First-principles data

DFT (r2SCAN) gives AgAl2BrS3 (space group Cm, No. 8) a heat of formation of -1.09 eV atom⁻¹.